Simulation summary

formula & space group & case & functional & remark & result \\
\hline
Mo & Im-3m & Al-B pair (Al on Mo's site and interstitial B), 108-site supercell & r2SCAN & not checked against measurements; too high if a lone guest has a lower form; the interaction reaches far, so further shells and periodic images may matter & binding energy (of the most stable configuration found, positive if they attract) 0.364 eV \\
Ru & P63/mmc, No. 194 & pair of substitutional molybdenum (replacing ruthenium) and interstitial carbon atoms, separated by 4.53 Å, 1 host atom adjacent to both, 6 Ru around C, 96-site supercell & PBEsol on rescaled r²SCAN geometries & not checked against measurements; may not be converged with the k-mesh & binding energy (positive if they attract) 0.009 eV \\